{"formula": "AcCuF6", "sg": "R-3m", "xc": "SevenNet-l3i5+D3(BJ) (machine-learned potential)", "remark": "not the ground state", "average volume per atom [A^3/atom]": 12.5}
{"formula": "SrCa3S4", "sg": "Cmmm", "xc": "PET-OMat-S (machine-learned potential)", "remark": "without LO-TO splitting", "highest Γ-point phonon frequency [1/cm]": 265}
{"formula": "Ga7AlSe5S3", "sg": "P3m1", "case": "+2.25% shear strain between [1-100] and [11-20]", "xc": "rev-vdW-DF2", "remark": "doubtful", "conduction-band effective mass [m_e]": 0.15}
{"formula": "HfNb3In2", "sg": "P1", "case": "biaxially strained by -1% in the (001) plane", "xc": "DFT (PBEsol)", "DOS within ~0.4 eV of E_F [states/eV per atom]": 0.763, "strain energy [meV atom⁻¹]": 2.583, "mean in-plane normal stress in the tension-positive convention [GPa]": -2.284}
{"formula": "CaH2Te2", "sg": "P-3m1", "xc": "DFT (r2SCAN)", "conduction-band effective mass [m_e]": 0.52}
{"formula": "MgHgZn2TeSe3", "sg": "Cc", "xc": "DFT-LDA", "remark": "doubtful: it includes the strain energy of another functional's geometry", "formation energy per atom [eV atom⁻¹]": -0.60}
{"formula": "Ba2IrZnSe6", "sg": "Fm-3m", "xc": "WC", "average volume per atom [A^3/atom]": 25.0}
{"formula": "Al3P2As", "sg": "C2/c", "xc": "PET-MAD-S 1.6 (machine-learned potential)", "formation energy per atom [eV atom⁻¹]": -0.35}
{"formula": "Co2AgNi5", "sg": "P2", "case": "+1.5% biaxial strain in the (001) plane, other dimensions held", "xc": "DFT (PBEsol)", "DOS within ~0.2 eV of E_F [states/eV per atom]": 1.302, "spin polarisation of the electronic states near the Fermi level [%]": -74.24, "largest atomic spin magnetic moment [Bohr magnetons]": 1.741, "strain energy [meV atom⁻¹]": 7.094, "mean in-plane normal stress in the tension-positive convention [GPa]": 6.724}
{"formula": "Mg2SbAs3", "sg": "Cmc21", "case": "at 1.5 GPa", "xc": "DFT (r2SCAN)", "average volume per atom [A^3/atom]": 26.8}
{"formula": "Cs2CoSeSF", "sg": "Cm", "case": "+2% uniaxial strain parallel to [11-20]", "xc": "hybrid DFT (HSE06)", "average volume per atom [A^3/atom]": 23.5}
{"formula": "TiAg", "sg": "Pm-3m", "xc": "EAM (force field)", "total energy with respect to the P4/mmm structure [meV atom⁻¹]": 50.08}
{"formula": "FeCu7", "sg": "I4/mmm", "case": "lattice fixed to that of FePd7", "xc": "hybrid DFT (HSE06)", "DOS within ~0.2 eV of E_F [states/eV per atom]": 0.225, "spin polarisation of the electronic states near the Fermi level [%]": 2.90, "largest atomic spin magnetic moment [Bohr magnetons]": 3.658}
{"formula": "Ru6Cd5P", "sg": "Immm", "xc": "DFT (r2SCAN)", "DOS within ~0.4 eV of E_F [states/eV per atom]": 0.796, "spin polarisation of the electronic states near the Fermi level [%]": -19.48, "largest atomic spin magnetic moment [Bohr magnetons]": 1.181}
{"formula": "PtSi4", "sg": "Ccce", "case": "at 5 GPa", "xc": "v2-sregTM", "calculated band-gap energy [eV]": 0.00}
{"formula": "Cs2KSnOF5", "sg": "I4mm", "case": "-2.4% uniaxial strain parallel to [110]", "xc": "hybrid DFT (HSE06)", "average volume per atom [A^3/atom]": 20.0}
{"formula": "NaPuCO5", "sg": "P63/mmc", "xc": "DFT (r2SCAN)", "magnetization M [μ_B/atom]": 0.38}
{"formula": "Co5Pd2Ni5", "sg": "C2/m", "case": "-2% biaxial strain in the (010) plane", "xc": "DFT (PBEsol)", "DOS within ~0.4 eV of E_F [states/eV per atom]": 1.151, "spin polarisation of the electronic states near the Fermi level [%]": -65.25, "largest atomic spin magnetic moment [Bohr magnetons]": 1.728, "strain energy [meV atom⁻¹]": 8.886, "mean in-plane normal stress in the tension-positive convention [GPa]": -6.539}
{"formula": "SrCaTe4", "sg": "P4/nbm", "xc": "DFT (r2SCAN)", "remark": "doubtful: two programs disagree under PBEsol", "optical constant k at λ = 589 nm": 1.367}
{"formula": "AlGa3AsSb3", "sg": "P3m1", "xc": "AM05", "calculated band-gap energy [eV]": 0.00}
{"formula": "YZn2Al", "sg": "P63/mmc", "xc": "BLYP", "DOS within ~0.2 eV of E_F [states/eV per atom]": 0.230}
{"formula": "InGa6As4Sb3", "sg": "Cm", "xc": "PET-OMat-S (machine-learned potential)", "average volume per atom [A^3/atom]": 27.2}
{"formula": "PtIr2Ge4", "sg": "R-3m", "xc": "DFT (r2SCAN)", "calculated density [g/cc]": 12.22, "average nearest-neighbor distance [Å]": 2.516, "unit-cell parameter a [Å]": 3.891, "lattice parameter c [Å]": 27.06, "avg. NN distance at the Ir site (8 neighbors) [Å]": 2.581}
{"formula": "KUCuSe3", "sg": "Cmcm", "xc": "DFT (PBEsol)", "magnetization M [μ_B/atom]": 0.33}
{"formula": "SrCa5Te6", "sg": "C2/m", "xc": "PET-MAD-S 1.6 (machine-learned potential)", "formation energy per atom [eV atom⁻¹]": -1.96}
{"formula": "SnGeO3", "sg": "R-3", "case": "+1% uniaxial strain parallel to [11-20]", "xc": "rev-vdW-DF2", "hole effective mass m_h* harmonically averaged over directions [m_e]": 0.600, "strain energy [meV atom⁻¹]": 0.680, "tension-positive uniaxial stress [GPa]": 1.581}
{"formula": "Cd2SnMgO4", "sg": "Imm2", "xc": "HSEsol", "calculated band-gap energy [eV]": 0.98}
{"formula": "Cs2HfI3Cl3", "sg": "Fmm2", "xc": "DFT-LDA", "hole effective mass m_h* harmonically averaged over directions [m_e]": 0.766}
{"formula": "tungsten(VI) oxide", "sg": "P-421m", "expt.": "WO3 (P21/c): band gap = 2.8 eV (approximate)", "xc": "DFT (r2SCAN)", "calculated band-gap energy [eV]": 1.52}
{"formula": "SrGeP2O8", "sg": "C2/m", "xc": "DFT (PBEsol)", "bulk elastic modulus [GPa]": 82}
{"formula": "TiMnTe4", "sg": "P-3m1", "xc": "rev-vdW-DF2", "average volume per atom [A^3/atom]": 25.7}
{"formula": "ZrRhCuIn", "sg": "F-43m", "xc": "TPSS", "DOS within ~0.2 eV of E_F [states/eV per atom]": 0.736, "mean magnitude of the group velocity on the Fermi surface [10⁵ m/s]": 3.502}